r2SCAN meta-GGA predicts that BaMnH9 (space group P63/mmc) has an electron band mass of 1.40 mₑ. r²SCAN+U predicts that SrInUBr$_{6}$ (space group P$\bar{3}$1c, #163) has an absolute value of eQV_zz/h at the indium nucleus of 10.4 MHz, a highest-frequency In NQR line of 1.73 MHz, an electric field gradient V$_{zz}$ at Br of -8.40 ×10²¹ V/m², an electric field gradient asymmetry η at the bromine nucleus of 0.64, an absolute value of eQV_zz/h at the bromine nucleus of 62.7 MHz and a highest-frequency Br NQR line of 33.4 MHz. r2SCAN meta-GGA predicts that Nb$_{2}$W$_{3}$Mo$_{2}$ (space group C2/m, #12) has an average Bader volume per Nb atom of 14.2 Å3, an average Bader volume per W atom of 17.5 Å3 and an average Bader volume per Mo atom of 16.7 Å3. r2SCAN meta-GGA predicts that Y$_{2}$AgS (space group Cmcm, #63) has a shear modulus of elasticity of 31.7 GPa, an elastic modulus of 84.4 GPa, a Poisson coefficient of 0.33, a ρ$_{calc}$ of 5.72 g cm⁻³, a bulk modulus B of 82.4 GPa and an elastic anisotropy index Aᵁ of 1.7. r²SCAN+rVV10 predicts that C$_{6}$H$_{9}$IS$_{3}$ (space group P$\bar{1}$, #2) has an elastic stiffness constant C$_{11}$ of 16.4 GPa, an elastic stiffness constant C$_{12}$ of 10.0 GPa, an elastic stiffness constant C$_{13}$ of 9.3 GPa, an elastic stiffness constant C$_{22}$ of 12.4 GPa, an elastic stiffness constant C$_{23}$ of 6.9 GPa and an elastic stiffness constant C$_{33}$ of 21.0 GPa. r2SCAN meta-GGA predicts that DyRuSi (space group Pnma, #62) has an average Bader volume per Dy atom of 15.8 Å3, an average Bader volume per Ru atom of 20.8 Å3 and an average Bader volume per Si atom of 16.6 Å3. r2SCAN meta-GGA gives Ta$_{2}$Nb$_{3}$B$_{6}$ (space group Cmmm, #65) an electric field gradient V$_{zz}$ at Ta of 4.41 ×10²¹ V/m², an electric field gradient asymmetry η at the tantalum nucleus of 0.50, an absolute value of eQV_zz/h at the tantalum nucleus of 338 MHz and a highest-frequency Ta NQR line of 70.6 MHz. r²SCAN+rVV10 gives AgInAl$_{4}$Se$_{8}$ (space group C2, #5) an electron effective mass m$_{n}$* (density of states) of 0.24 mₑ, an effective conduction band density of states (300 K) of 3e+18 per cm³, a gap to the next-higher conduction band of 1.19 eV, an effective mass (holes) of 2.9 mₑ, an effective hole mass for density of states calculations of 4.7 mₑ and an effective valence band density of states (300 K) of 2.6e+20 per cm³.